Calculations on Fe₂Cs₃Br₉ [No. 194] with r²SCAN+U+rVV10 yield an incompressibility of 16 GPa.